CoPt9Ni2 in No. 123, Co_Ni^0, supercell of 48 atoms; PBEsol; DOS within ~0.4 eV of EF: 1.370 states/eV per atom; spin polarization near the Fermi level: -31.80 %; net spin magnetisation per cell: 20.81 Bohr magnetons; maximum local spin moment: 2.026 Bohr magnetons
Ba2VO4 in Fmmm; r²SCAN; density: 6.093 g/cc; avg. NN distance rNN: 2.164 angstrom; mean interatomic distance between barium and its 9 nearest neighbouring atoms: 2.791 angstrom
Hf8ZrTi3N4 in No. 12; PBEsol; volume per atom: 16.2 A^3/atom
TaWS4 in No. 187, V_S^0 (next to 3 W), pure-element reservoirs, 24-atom supercell; r2SCAN+D3(BJ); E_f: 3.89 eV
BaSrPtO3 in No. 12, (100) face, 19.4 Å slab; HSE06; electron affinity: 0.86 eV
Ga2S3 in No. 8, Ge_Ga (site 4 of 4), substitution level 1/12; PBEsol (remark: doubtful: the cell isn't fully relaxed); net spin magnetisation per cell: 0.764 Bohr magnetons; maximum local spin moment: 0.139 Bohr magnetons
LiScPdSn in No. 216; MGGAC; hole conductivity effective mass (directional harmonic mean): 0.302 m₀
Li6Ac2AsP3 in No. 8; PET-OMat-S (machine-learned potential); volume per atom: 19.4 A^3/atom
BeZn4Se3Te2 in No. 44, Li_Zn (site 2 of 4), substitution level 1/12; PBEsol; computed largest Eg near the Fermi energy: 1.167 eV; computed HOMO-LUMO energy gap ΔEHL: 0.000 eV
cubic BaSnO3 in No. 221, Ca_Sn, substitution level 1/8; rev-vdW-DF2 (remark: doubtful: the moment doesn't fit the electron count, so bands are partly filled on this k-mesh); net spin magnetisation per cell: 0.910 Bohr magnetons; maximum local spin moment: 0.051 Bohr magnetons
SbSeCl, 2D slab; PBEsol; a: 3.913 angstrom; unit cell dimension b: 13.45 angstrom; thickness d from the bottommost to the topmost atom: 3.300 angstrom
NbPdZn2, (110)-oriented film, thickness t ≈ 8 Å (ordered-cell indices); r²SCAN; DOS within ~0.2 eV of EF: 0.624 states/eV per atom